First-principles data

Al3FeTc2 (space group #47) / r2SCAN meta-GGA / volume: 13.8 Å³/atom